formula	symmetry	system	theory	remark	E_surf [J/m^2]
PtGeTe	No. 198	(001) slab, 15.6 Å slab	HSE06	doubtful: it includes the strain energy of another functional's geometry	0.81